First-principles data

the aqueous cleavage of the Si-N bond of Si(NHSiH3)2(OH)-NHSiH3 (a cluster model of silicon nitride) by H2O2 (keeping its O-O bond), 3 further explicit waters, etchant at 1 mol/L, an alternative to the lowest path found, associative path; ωB97M-V/C-PCM//B3LYP-D4 (remark: this method missed its lab check; ωB97M-V's Si-N barriers are far below those from measured etch rates); Gibbs free energy barrier at 25 °C (largest rise from the reactants or any preceding minimum): 98.4 kJ mol⁻¹
the reaction MoF6* + Si* → MoF5* + SiF* on Si-terminated Mo3Si(110) precovered with 8.9 Si per nm², 1.35 nm² cell; harmonic transition-state theory on optB88-vdW//rev-vdW-DF2 (remark: the same calculation in rev-vdW-DF2 missed its lab check on clean surfaces' barriers; the barrier may be far too high, as the path may not begin at the reactant's lowest pose; the barrier may be too low, as DFT didn't follow the whole path; DFT didn't follow the whole path; may be too fast, as any rise to the separated fragments isn't counted); log10(k$_{f}$/s⁻¹) at 200 °C, per site at unit coverages: -0.1; log10(k$_{f}$/s⁻¹) at 300 °C, per site at unit coverages: 2.2; log10(k$_{f}$/s⁻¹) at 400 °C, per site at unit coverages: 3.8
Pca2₁ ZrO$_{2}$ with 3.12% Y on cation sites and 1.56% Cl on anion sites, mechanically free, single Zr$_{31}$YO$_{63}$Cl SQS, monodomain, long axis as 1, polarization as 3, sign of P taken from the fluorite reference; GGA-PBEsol (remark: not checked against measurements); stiffness matrix element C11: 353 GPa; stiffness matrix element C22: 358 GPa; stiffness matrix element C33: 347 GPa; stiffness matrix element C23: 120 GPa; stiffness matrix element C13: 105 GPa; stiffness matrix element C12: 141 GPa
rocksalt ZrN, vacancy-mediated silver diffusion on the zirconium sublattice, path: the lowest for long-range travel; r²SCAN (remark: a rival form or path lies close; not checked against measurements); migration volume (positive if pressure raises the barrier): 6.8 Å^3; biaxial strain sensitivity of the activation energy for migration, (001) plane, tension positive, signed minimum over orientations: -191 meV/%; highest slope of migration energy vs. tensile biaxial strain in the (001) plane among hop orientations: -164 meV/%; min. dE_m/dε over orientations (uniaxial stress ∥ [100], tensile ε > 0): -82 meV/%; max. dE_m/dε over orientations (uniaxial stress ∥ [100], tensile ε > 0): -59 meV/%
bare AlN(10-10), surface Al atom (bonded to H and 3 N; level with the adsorbate-free surface's top heavy atom) beside intact adsorbed SiHCl3, coverage 1.08 per nm²; HSE06 ΔSCF on r2SCAN+rVV10 geometries (remark: its lab check passed, but had no case like this; partly dissociated, with a bond stretched by over 18%; its calibration, in a metal, may not carry over; at best metastable, as a reacted form is lower); Al 2p3/2 binding energy (referenced to the vacuum level of the adsorbate-free surface, calibrated to one measured line): 78.65 eV
the reaction Al(C2H5)3* → Al(C2H5)2* + C2H5* on Al/Ni-terminated NiAl(110) precovered with 1.2 acac per nm², 1.64 nm² cell, acac: acetylacetonate; harmonic transition-state theory on optB88-vdW//rev-vdW-DF2 (remark: the same calculation in rev-vdW-DF2 missed its lab check on clean surfaces' barriers; may be too fast, as any rise to the separated fragments isn't counted); log10(k$_{f}$/s⁻¹) at 200 °C: 8.5; log10(k$_{f}$/s⁻¹) at 300 °C: 9.2; log10(k$_{f}$/s⁻¹) at 400 °C: 9.7; log10 of the reactive sticking coefficient at 300 °C, neglecting site blocking by the layer: 0.0
SH-treated Ga dangling bond (N3 back-bonded) near the SiO$_{2}$/GaN interface on the polar faces, 0.7 Å into the GaN from its (0001) gallium-face interface with SiO$_{2}$ (interface 1); TASK (remark: one site in one model; a lower structure may be missing; the passivant also bonds to other atoms; a nearby site is lower; a lower state of another sort isn't counted; its depth differs with its charge; the same calculation in HSE06 missed its lab check); +2/0 trap level above the GaN valence band edge: 0.34 eV
cleavage of the Si–N bond of Si(NH$_{2}$)$_{2}$-NH in cyclic Si(NH$_{2}$)$_{2}$NH(SiH$_{2}$NH)$_{3}$, a cluster model for silicon nitride, by aqueous HF$_{2}$⁻, extra explicit waters: 3, etchant: 1 M, mechanism: associative; ωB97M-V/C-PCM//B3LYP-D4 (remark: this method missed its lab check); Gibbs energy change ΔG for forming the prereaction complex from the separated reactants at 25 °C: 31.0 kJ mol⁻¹; ΔG of TS1 for Si-F bond formation at 25 °C with respect to the separate reactants: 56.8 kJ mol⁻¹; ΔG of the first intermediate (adduct) vs. separated reactants at 25 °C: -8.5 kJ mol⁻¹; free energy of the second transition state (2 hydrogen transfers) with respect to the isolated reactants at 25 °C: 57.7 kJ mol⁻¹; ΔG(IM2) relative to isolated reactants (adduct, T = 25 °C): 39.5 kJ mol⁻¹; Gibbs free energy of TS3 (Si-N bond cleavage) relative to the separated reactants at 25 °C: 44.1 kJ mol⁻¹
OsAl in Pm$\bar{3}$m, gallium substituting for osmium ($\mathrm{Ga_{Os}}$), chemical potentials bounded by the elemental phases or spontaneous vacancy formation, competing compounds not considered; PBEsol on r2SCAN geometries (remark: not checked against measurements); defect formation energy of dissolved Ga, Os-rich chemical potentials, bulk Ga reference: 0.36 eV; defect formation energy of dissolved Ga, Al-rich chemical potentials, bulk Ga reference: -0.35 eV
Ta$_{2}$Si in I4/mcm, free-standing (110) slab, 1.16 nm thick,, 11-atomic-layer slab, Ta-terminated on both sides, unrelaxed spacing of 0.75 Å to the subsurface Si layer; PBEsol on rescaled r2SCAN geometries; Fermi-level DOS per atom: 0.800 states/(eV atom)
Ni2Al3 in P-3m1, Pd migration by the vacancy mechanism, on Al's site, paired with a vacancy of Al; PBEsol on r2SCAN geometries (remark: not checked against measurements; the host rearranges differently round the pair and the lone vacancy; in the lowest pair an atom of Ni has filled the Al vacancy and left its own site empty); binding energy of the solute–vacancy pair (positive values mean binding): 0.51 eV
H_i defect in amorphous In-Ga-Sn oxide, cation ratio In:Ga:Sn = 4:1:1; r²SCAN (remark: a learned potential made the glass; not checked against measurements; the RPA puts such levels lower in energy; some of its traps are shallow in r2SCAN, and may ionise in a larger cell); standard deviation among sites of the thermodynamic charge transition level (+1/-1): 0.31 eV; site-to-site standard deviation of the +1/-1 thermodynamic transition level, allowing any energy-lowering hop in each charge state: 0.29 eV
RhSi in Pnma, Ar bound to the Si vacancy, Ar coordinated by 6 Rh and 4 Si; r²SCAN (remark: not checked against measurements; the small cell strains the interstitial, raising its energy); binding energy E$_{b}$ between the vacancy and the Ar interstitial (zero-point vibrations omitted, positive if binding is favourable): 4.76 eV; E$_{b}$ of interstitial Ar to the vacancy (with ZPE, E$_{b}$ > 0 for attraction): 4.77 eV
elementary step AlH(CH$_{3}$)F* → AlHF* + CH$_{3}$* on RuAl(110) with mixed Al/Ru termination; harmonic transition-state theory on r2SCAN+rVV10//rev-vdW-DF2 (remark: the same calculation in rev-vdW-DF2 missed its lab check on barriers; only an estimate, as no saddle converged; the slab's lower magnetic state isn't used); log10(k$_{f}$/s⁻¹) at 200 °C: 11.8; log10(k$_{f}$/s⁻¹) at 300 °C: 11.9; log10(k$_{f}$/s⁻¹) at 400 °C: 12.0; log10(k$_{rev}$/s⁻¹) at 300 °C, per site at unit coverages: 9.1; base-10 logarithm of the reactive sticking coefficient at 300 °C: 0.0
bare ($\bar{1}$11) surface of monoclinic HfO$_{2}$, band of the rock of CH3 bonded to N (mixed with the antisymmetric N-C stretch of CH3 bonded to N; the 3rd highest in wavenumber of 3 such; 5 modes per cell) at the reacting site after the step SiMe2(NMe2)2 → SiMe2(NMe2)* + NMe2*, lateral cell size 1.3 nm²; r2SCAN+rVV10 (remark: such values missed their lab check in r2SCAN+rVV10; the product may have lower forms); position of the band's lowest-lying mode in the harmonic approximation: 1065 cm⁻¹; harmonic wavenumber of the highest mode in the band: 1140 cm⁻¹
SiO$_{2}$/Si(110), O atom (bonded to 2 Si at 1.63 to 1.67 Å with an angle of 134°; 2.9 Å from the defect's centre; 0.3 Å into the amorphous SiO2 from the interface) at a Si dangling bond (backed by two O and one Si) with added OH (charge 0; 1.6 Å into the amorphous SiO2 from the interface) in a stack; HSE (remark: one small model of the interface); ground-state intrinsic atomic orbital charge q$_{IAO}$ of O: -0.91 e